First-principles data

Crystal	Space group	System	Functional	γ_surf [J/m^2]	expt.
N2ScTi	P4/mmm, no. 123	(100) facet, terminated by a half-occupied layer of ScN over TiN	r²SCAN	2.04	-
Ga5IrU	P4/mmm, no. 123	(112) facet, terminated by 2 Ga over UIrGa	r²SCAN	1.43	-
strontium magnesium fluoride	Cmc21, no. 36	(010) facet, terminated by F over SrF	r²SCAN	0.46	-
O3ScTi	R-3, no. 148	(0001) facet, terminated by Sc over 3 O	r2SCAN+U	1.51	-
Ce5Tl3	I4/mcm, no. 140	(110) facet, terminated by a half-occupied layer of Ce2Tl2 over 2 Ce	r²SCAN	1.05	-
La5Te4Zn	I4/m, no. 87	(310) facet, terminated by La5Te4Zn over La5Te4Zn	r2SCAN+rVV10	0.64	-
BiIn3Te	P21/m, no. 11	(10-1) facet, terminated by In over Te	r2SCAN+rVV10	0.41	-
Ag2Se4Sn3	C2/m, no. 12	(001) facet, terminated by Ag over Se	r2SCAN+rVV10	0.48	-
Co13Fe2	P-1, no. 2	(-113) facet, terminated by Co13Fe2 over Co13Fe2	r²SCAN	2.43	-
calcium carbonate	P321, no. 150	(0001) facet, terminated by a half-occupied layer of Ca over CO3	r²SCAN	0.73	CaCO3 (R-3c): surface energy 0.23 J/m² (single crystal, solid-vapour)
rhombohedral Cr2Se3	R-3	(0001) surface, ending in half a plane of Cr over 3 Se	r²SCAN	0.62	-
Bi2OS2	P4/nmm, no. 129	(001) facet, terminated by S over Bi	r2SCAN+rVV10	0.30	-
IrCuZn2	P4/mmm	(001) surface, ending in half a plane of Zn over IrCu	r²SCAN	1.87	-
Bi2O4Sr	C2/m, no. 12	(100) facet, terminated by Bi over 2 O	r2SCAN+rVV10	0.18	-
TiNiSi-type LaPdSn	-	(001) facet, terminated by PdSn over La	r²SCAN	1.14	-
double perovskite Ba2MgO6U	-	(110) facet, terminated by a half-occupied layer of O over Ba2MgUO2	r²SCAN	1.03	-
CaLa2O4	Pnma, no. 62	(100) facet, terminated by a half-occupied layer of Ca over O	r²SCAN	0.92	-
BRh2	Pnma, no. 62	(001) facet, terminated by Rh over RhB	r²SCAN	2.14	-
Bi3S4	C2/m, no. 12	(20-1) facet, terminated by BiS over S	r2SCAN+rVV10	0.31	-
Sc3Sb2Te	Immm	(010) surface, ending in Sc3Sb2Te over Sc3Sb2Te	r2SCAN+rVV10	0.68	-
orthorhombic BaSi2	Pnma	(001) surface, ending in Ba over 2 Si	r²SCAN	0.48	-
CoNb4S8	P63/mmc	(0001) surface, ending in half a plane of Co over 4 S	r²SCAN	0.46	-
cobalt distannide	I4/mcm, no. 140	(110) facet, terminated by a half-occupied layer of Sn over Sn	r²SCAN	0.74	-
Mn3Co4Al	I4/mmm	(101) surface, ending in half a plane of Al over Co	r²SCAN	2.68	-
As2La3N3Ni2	I4/mmm, no. 139	(112) facet, terminated by As over LaN	r²SCAN	0.90	-
Mg3PdGa3	C2/m	(001) surface, ending in MgGa over Ga	r²SCAN	0.85	-
Ge3Sc5	P63/mcm, no. 193	(0001) facet, terminated by a half-occupied layer of Sc over Sc3Ge3	r²SCAN	1.36	-
CdI2-type hafnium disulfide	-	(0001) facet, terminated by S over Hf	r2SCAN+rVV10	0.16	-
KS2Yb	R-3m, no. 166	(0001) facet, terminated by a half-occupied layer of K over S	r²SCAN	0.58	-
Ba2SeS	R-3m	(21-34) surface, ending in Ba2SeS over Ba2SeS	r2SCAN+rVV10	0.66	-
Al3MnNi2	P4/mmm, no. 123	(100) facet, terminated by a half-occupied layer of MnNi2 over 3 Al	r²SCAN	2.28	-
BiRbS4Si	P21/c, no. 14	(010) facet, terminated by a half-occupied layer of S over a half-occupied layer of S and S	r2SCAN+rVV10	0.36	-